DFT results

Calculations on triisobutylaluminium adsorbed on a full inhibitor layer of butanethiol (bound by BuSH → C4H9S* + ½ H2; 6.1 per nm²) on bare (110) face of tungsten (1.48 nm² surface unit cell) with optB88-vdW//r2SCAN+rVV10 (remark: not checked against measurements) yield a molecular E_ads, negative for exothermic adsorption of -0.77 eV.

Calculations on (1,3-cyclohexadiene)(p-cymene)ruthenium adsorbed on a full inhibitor layer of acetic acid (bound by AcOH → C2H3O2* + ½ H2; 5.6 per nm²) on clean TiN(100) surface (1.78 nm² surface unit cell) with optB88-vdW//r2SCAN+rVV10 (remark: not checked against measurements) yield a molecular E_ads, negative for exothermic adsorption of -0.83 eV.

With ωB97M-V//r2SCAN+rVV10, we obtain for diethylzinc adsorbed on a full inhibitor layer of (dimethylamino)trimethylsilane (bound by SiMe3(NMe2) + H* → SiC3H9* + C2H7N; 2.5 per nm²), less one molecule per cell, on amorphous HfO2 surface bearing 6.7 OH groups per nm² (1.19 nm² surface unit cell) (remark: not checked against measurements; one patch of a glass that a learned potential made) a molecular E_ads, negative for exothermic adsorption of -1.04 eV.

Calculations on H2 adsorbed on methylated amorphous SiO2 (a model of SiOCH), with 2.8 Si-CH3 and 1.4 OH per nm², carrying the product of O-H* + Ru(acac)2(CO)2 → O-Ru(acac)(CO)2* + Hacac (1.45 nm² surface unit cell) with r2SCAN+rVV10 (remark: not checked against measurements; one patch of a glass that a learned potential made; the slab may have a lower form) yield a molecular E_ads, negative for exothermic adsorption of -0.54 eV.